At the HSE06 hybrid DFT level, the (10-11) LaO3Y surface (space group P6/mmm, #191) (16.2 Å film) shows an ionisation energy of 4.75 eV.

According to r2SCAN+rVV10, a (001)-oriented surface of tolovkite (IrSSb) (15.1 Å film) has an ionisation energy of 5.18 eV.

According to HSE06+D3, a two-dimensional (2D) nanosheet of Mg3O8Sn5 (space group Cmm2, #35) (1 layer) (remark: doubtful) has an ionisation energy of 5.51 eV.

According to r2SCAN meta-GGA, the (11-20) N4Zr3 surface (space group R-3m, #166) (5.1 Å film) has an ionisation energy of 3.23 eV.

At the DFT (PBEsol) level, the (010) MgSe4TeZn4 surface (space group Imm2, #44) (6.1 Å film) shows an ionisation energy of 5.25 eV.

At the v2-sregTM level, the (11-20) surface of GaAl3N3As (space group P3m1) (6.5 Å film) shows an ionisation energy of 4.74 eV.

According to HSE06 hybrid DFT, the (010) AsSc3Te3 surface (space group P21/m, #11) (7.9 Å film) (remark: doubtful: this k-mesh is coarse for a metal) has an ionisation energy of 5.31 eV.

At the DFT-LDA level, the (11-20) O6SrTa2 surface (space group P-31m, #162) (10.6 Å film) shows an ionisation energy of 7.89 eV.

According to EV93, a sheet of Ti2SnPtSe8 (space group C2/m) (2 layers) has an ionisation energy of 5.13 eV.

At the DFT (PBEsol) level, the (111) Br6Cs2Ge surface (space group Fm-3m, #225) (12.3 Å film) shows an ionisation energy of 6.05 eV.

According to HISS+SOC, the (110) surface of Fr2NiCl6 (space group Fm-3m) (7.3 Å film) has an ionisation energy of 8.06 eV.

According to HSE06 hybrid DFT, the (010) Al2As4Ba2Sr surface (space group C2/m, #12) (4.2 Å film) has an ionisation energy of 3.74 eV.

At the HSE06 hybrid DFT level, the (11-20) CdPb2SeTe2 surface (space group P3m1, #156) (10.9 Å film) shows an ionisation energy of 5.20 eV.

At the HSE06+D3(BJ) level, a two-dimensional (2D) nanosheet of PtSe4V (space group C2/m, #12) (1 layer) (remark: doubtful: this k-mesh is coarse for a metal) shows an ionisation energy of 5.59 eV.

According to HISS+SOC, the (100) Br2CuLi4N surface (space group Immm, #71) (7.3 Å film) has an ionisation energy of 4.52 eV.

At the HSE06 hybrid DFT level, the (11-20) BeS2Se2Zn3 surface (space group R3m, #160) (7.6 Å film) shows an ionisation energy of 6.63 eV.